Simulation summary

HSE06 with spin-orbit coupling where it matters, at 300 K predicts that SrMg2Ga2N4 (space group Cm) has a conduction-band DOS effective mass from HSE06 of 0.23 m_0.